DFT results

Formula & Symmetry & Theory & Energy of formation [eV/atom] \\
\hline
Pd$_{3}$S$_{4}$ & R$\bar{3}$m, #166 & r2SCAN+rVV10 & -0.22 \\